Simulation summary

According to DFT-PBEsol, a (112̄0) slab of scandium diboride (thickness ≈ 11 Å, Zr substituted for the outermost Sc) has a N(E) within ~0.2 eV of EF of 0.409 states/eV per atom.